[PBEsol on HSE06 geometries] h-BN (space group P63/mmc), vacancy of B next to interstitial H, at the measured lattice, charge 0, spin 1, about C2v symmetry, nucleus: N with 3 B at 1.44 to 1.45 Å, 2.36 Å from the atom with the most spin, mean of 2 alike, the higher in isotropic coupling's size of 2 such: isotropic ¹⁴N hyperfine coupling a = 6.04 MHz, axial ¹⁴N hyperfine coupling b (A∥ = a + 2b) = 1.77 MHz, net spin on the atom (in its Voronoi cell) = 0.056 electrons
[r2SCAN molecular dynamics] p(2×2) asymmetric-dimer model of clean Ge(100), one impact of a neutral 25 eV Ar atom, incident along the normal, on a line that passes 0.78 Å from Ge 3.0 Å below the top and 1.28 Å from Ge 4.4 Å below the top, slab at 0 K, depths below the host's highest atom, negative above it (remark: one trajectory, not a mean): kinetic energy of the projectile (at 39.1 fs) = 10.50 eV, kinetic energy of the projectile (at 40.9 fs) = 8.89 eV, kinetic energy of the projectile (at 58.5 fs) = 9.21 eV, kinetic energy of the projectile (at 102.2 fs) = 5.64 eV, kinetic energy of the projectile (at 138.3 fs) = 6.40 eV, kinetic energy of the projectile (at 161.5 fs) = 6.50 eV
[r2SCAN-D4//PBE0-D3(BJ)] gas-phase reaction Sn(NEtMe)4 + NH3 → Sn(NH2)(NEtMe)3 + HNEtMe (remark: not checked against measurements): reaction enthalpy at 298 K = -3.9 kJ/mol
[r2SCAN+rVV10] Ni adatom on freestanding monolayer 1T-HfS2 (remark: not checked against measurements): formation energy when neutral (from fcc Ni) = 0.62 eV
[HSE06 (partly with r2SCAN force constants) + T-matrix and Boltzmann transport] Si, Cr_Si, charge q = 0, 2S = 2 (remark: the same calculation in r2SCAN missed its lab check; leaves out scattering by the defect's spin or reorientation; from a small supercell, whose images affect the defect strongly): threshold defect concentration (lowering the lattice thermal conductivity at 300 K by 10%) = 4.3e+18 cm⁻³, threshold defect concentration (lowering the lattice thermal conductivity at 300 K by 50%) = 8.8e+19 cm⁻³
[r2SCAN meta-GGA] amorphous ternary oxide containing gallium and zinc in a mole ratio of 1 to 5, Zn atom (bonded to 4 O; 3.34 Å from the defect) at an O vacancy holding one H (charge -1; as H on metal; the missing O was bonded to 4 Zn; nearest metals Zn at 1.4 Å, Zn at 1.6 Å, Zn at 1.8 Å, Zn at 2.2 Å and Zn at 3.6 Å) (remark: such values missed their lab check; a learned potential made the glass; metals trap two of the electrons, and in HSE06 such forms are almost never as stable as charge +1): quadrupole coupling C_Q of ⁶⁷Zn = 17.2 MHz, field-gradient asymmetry η = 0.85
[PBE0-D3(BJ)//ωB97X-D3(BJ)] gaseous ZnEt(NEt2), name: (diethylamido)(ethyl)zinc (remark: not checked against measurements): vertical ionization energy = 7.19 eV, adiabatic ionization energy = 6.97 eV
[r2SCAN with semicore states] amorphous In-Ga-Zn-O (In:Ga:Zn = 3:1:2), In atom (bonded to 6 O at 2.10 to 2.36 Å), pristine structure from quench run 6 (remark: such values missed their lab check, which had only other elements; a learned potential made the glass): quadrupole coupling C_Q of ¹¹⁵In = -112 MHz
[PBE0-D3(BJ)//ωB97X-D3(BJ)] gas-phase reaction Al(CH3CH(CH3)O)(CH3)2 + Si(OH)2(OSiH3)2 → Al(OSi(OH)(OSiH3)2)(CH3CH(CH3)O)(CH3) + CH4, second reactant: a molecular model of a geminal silanol; surface modeled: silica (remark: not checked against measurements): activation enthalpy at 298 K (from separated reactants, singlet path) = -52.0 kJ/mol
[r2SCAN+rVV10 on rescaled r2SCAN geometries] Ni2Si (space group #62), diffusion of interstitial fluorine (remark: not checked against measurements): migration barrier for diffusion along [010] (without zero-point energy) = 0.36 eV, migration barrier for diffusion along [010] (with zero-point energy from r2SCAN) = 0.35 eV
[HSE06 hybrid DFT] wurtzite-type AlN substituted with magnesium on 18.8% of the cation sites and compensating nitrogen vacancies on 6.25% of the nitrogen sites, stress-free, Al39Mg9N45 SQS supercell, one configuration: longitudinal sound speed along c at open circuit = 9.75 km/s
[rev-vdW-DF2] AlF adsorbed on the (110) facet of Al3Ti with Al as the terminating layer (remark: this method missed its lab check): adsorption energy (negative if bound) = -1.86 eV, formation energy (against Al(s), HF(g) and H2(g)) = -1.81 eV
[r2SCAN+rVV10] tungstenite (WS2) (space group #194), Mg_W (remark: this charge state isn't settled): Bader charge of the Mg atom (defect charge -1) = 1.69 e, Bader charge of the Mg atom (defect charge -2) = 1.69 e
[RPBE//rev-vdW-DF2] dissociation of adsorbed AlH2(N(CH3)2) into adsorbed AlH2 and adsorbed N(CH3)2 on Al-terminated RuAl(100): activation barrier from the adsorbed reactant = 1.05 eV, energy of the transition state relative to the gas-phase reactant = -0.76 eV
[r2SCAN on HSE06 geometries] monoclinic HfO2 (space group #14), N_O-N_O associate, charge +3, spin 1/2, on the O site with 3 Hf at a mean 2.08 Å and the O site with 3 Hf at a mean 2.08 Å, about C1 symmetry, nucleus: Hf with 5 O at 2.00 to 2.11 Å and 2 N at 2.28 to 2.33 Å, 2.28 Å from the atom with the most spin (remark: the isotropic part lacks core polarization): isotropic ¹⁷⁷Hf hyperfine coupling a = -25.0 MHz, axial ¹⁷⁷Hf hyperfine coupling b (A∥ = a + 2b) = 9.95 MHz
[LAK on r2SCAN geometries] amorphous ternary oxide containing indium and zinc in a mole ratio of 1 to 1, In atom (with a share of the trapped electrons; neighbours O at 2.16, 2.17 and 2.25 Å; nearest metal In at 2.93 Å; 4.36 Å from the defect) at interstitial H (charge -1; as a hydroxyl; nearest metals Zn at 2.5 Å, In at 2.6 Å, In at 2.7 Å, Zn at 2.8 Å and In at 2.8 Å) (remark: such values missed their lab check, which had only other elements; a learned potential made the glass; it may ionize in a larger cell; metals trap two of the electrons, and in HSE06 such forms are almost never as stable as charge +1; includes a lasting rearrangement of the glass): quadrupole coupling C_Q of ¹¹⁵In = 241 MHz, field-gradient asymmetry η = 0.74